First-principles data

gas-phase fragmentation [SnF4(OH2)]⁻ (weakly associated fragments) → [SnF4]⁻ + H2O | ωB97M-V//ωB97X-D3(BJ) (remark: not checked against measurements) | dissociation energy at 0 K 0.49 eV
layer of NH3 adsorbed on the silicon-terminated (10-11) face of hexagonal-phase MoSi2, 1.07 nm² of surface per periodic cell | rev-vdW-DF2 (remark: not checked against measurements; at best metastable in rev-vdW-DF2) | coverage-averaged adsorption energy at 3.7/nm², per adsorbate, negative when stable -0.49 eV
bare Mo(110), reaction SiH2(NEt2)2 → C8H21N2Si* + H* (by C-H scission; SiH2(NEt2)2 = bis(diethylamino)silane), 1.12 nm² cell | RPBE//r2SCAN+rVV10 (remark: not checked against measurements) | ΔE, separated reactants → adsorbed products -1.42 eV
clean Si(001)-2×1 with rebonded SB steps, reaction SiH2Cl2(g) → SiHCl2* + H* (dissociative adsorption) at the two atoms of the upper terrace's last dimer (bare Si and bare Si), 4.73 nm² cell | HSE06-D3(BJ)//r2SCAN+rVV10 (remark: not checked against measurements; the steps were kept buckled, though a level form with spins is lower in some methods) | E_ads of the unreacted molecule (negative = bound) -0.71 eV | energy of the product relative to the separated reactants -2.37 eV
In-Zn-O in the amorphous phase (In:Zn at. ratio 1:2), In atom (with a share of the trapped electrons; neighbours O at 2.08, 2.13, 2.20 and 2.26 Å; nearest metal In at 2.82 Å; 4.81 Å from the defect) at an O vacancy holding one H (charge -1; as H on metal; the missing O was bonded to 1 In and 2 Zn; nearest metals Zn at 1.8 Å, Zn at 2.0 Å, In at 2.2 Å, In at 3.2 Å and Zn at 3.3 Å) | r2SCAN meta-GGA (remark: a learned potential made the glass; it may ionize in a larger cell; metals trap two of the electrons, and in HSE06 such forms are almost never as stable as charge +1) | change in s-orbital occupation in the atomic sphere relative to the same atom in the defect-free structure 0.08
conversion of HCl and GeH2(OH)(SiH3) to H2O and GeH2Cl(SiH3) in an aqueous medium, in pure water, 1 M undissociated molecules, continuum solvation only | r2SCAN-D4/SMD//B3LYP-D4 (remark: checked against only a few measurements) | reaction free energy at 25 °C -52.8 kJ/mol
In-Ga-O in the amorphous phase (In:Ga at. ratio 1:1), O atom (bonded to 1 In and 2 Ga; 3.59 Å from the defect) at an O vacancy (charge +2; the missing O was bonded to 1 In and 2 Ga; nearest metals Ga at 1.8 Å, In at 2.3 Å, Ga at 2.7 Å, Ga at 2.8 Å and In at 3.2 Å) | HSE06 on r2SCAN geometries (remark: such values missed their lab check; a learned potential made the glass; includes a lasting rearrangement of the glass) | nuclear quadrupole coupling constant C_Q of ¹⁷O 4.79 MHz
N–O bond cleavage NO* → N* + O* on the N/Ti-terminated (100) face of TiN | rev-vdW-DF2 (remark: not checked against measurements) | reaction energy for separately adsorbed reactants and products -1.08 eV
gas-phase dissociative electron attachment e⁻ + SiH3(NEtMe) → SiH2(NEtMe)⁻ + H | B2GP-PLYP-D3(BJ)//ωB97X-D3(BJ) (remark: not checked against measurements) | 0 K thermochemical limit for the reaction 2.70 eV
gas-phase dissociation SiMe2(OEt) → SiMe2 + OEt | PBE0-D3(BJ)//ωB97X-D3(BJ) (remark: not checked against measurements; a structure keeps a stray imaginary mode) | bond dissociation energy D_0 3.72 eV
bare AlN (10-10) substrate, surface Al atom (bonded to 4 N, and to Al of the adsorbate; 1.1 Å below the adsorbate-free surface's top heavy atom) beside reacted AlCl3 (split into AlCl2 (on Al and N) and Cl (on Al)), surface coverage 1.08 nm⁻² | HSE06 ΔSCF on r2SCAN+rVV10 geometries (remark: its lab check passed, but had no case like this; other products may be lower) | ΔEB(Al 2p3/2) relative to the substrate line 0.30 eV
amorphous In2O3, In atom (bonded to 5 O; to 4 O without the defect; 3.29 Å from the defect) at interstitial H (charge +1; as a hydroxyl; nearest metals In at 2.6 Å, In at 2.8 Å, In at 2.9 Å, In at 3.2 Å and In at 3.3 Å) | LAK on r2SCAN geometries (remark: such values missed their lab check, which had only other elements; a learned potential made the glass; the sign means little, as η is near 1) | ¹¹⁵In quadrupole coupling C_Q (eQV_zz/h) 170 MHz
α-cristobalite SiO2(101) with 4.9 single silanols per nm², etch step (*NH)(*O)2SiF + HF(g) + H2O(g) → (*NH)(*O)SiF2 + *OH + H2O(g) (HF breaking the Si-O back bond, with H2O as the proton's relay; NH in place of one of the site's O neighbours), 1.63 nm² cell | r2SCAN+rVV10 | change in supercell dipole along the outward surface normal, from the pre-reaction surface to the post-reaction surface free of gaseous products -0.06 e Å
OSG (SiCOH) with two methyl groups per three Si atoms (modeled as Si27C18O45H54), reaction Si-O + H2 → Si-H + H-O of one molecule with one Si-O bond, a single 1.64 Å bond, picked for its low TS energy, between the attacked Si (bound to 3 O, 1 C) and the leaving O (bound to 2 Si, bond angle 127°) | r2SCAN+rVV10 (remark: the glass is a bond-switching model) | ZPE correction to the energy of the unreacted molecule next to the bond (relative to the free gas and bare glass) 0.07 eV | ZPE correction to the TS energy (relative to the gas-phase molecule and the empty glass) 0.11 eV | zero-point energy correction to the reaction energy (relative to the free gas and the empty glass) 0.23 eV
gas-phase reaction Fe(C2H4)(CO)4 → Fe(C2H4)(CO)3 + CO | PBE0-D3(BJ) (remark: this method missed its lab check; a ground state's spin is unsure) | reaction enthalpy for bond cleavage at 298 K 142.6 kJ/mol | ΔS(298 K, 1 bar) for the reaction 195 J/(mol K)
the gas-phase reaction ReF2 → ReF + F | PBE0-D3(BJ) (remark: a ground state's spin is unsure) | reaction enthalpy for bond cleavage at 298 K 556.3 kJ/mol | ΔS(298 K, 1 bar) for the reaction 128 J/(mol K)